DFT results

- trigonal carbon diselenide (#164): rev-vdW-DF2 reflectance at 589 nm 58.36 %, refractive index at 589 nm 2.703, extinction coefficient at 589 nm 3.501, refractive index at 193 nm 0.432, extinction coefficient at 193 nm 2.310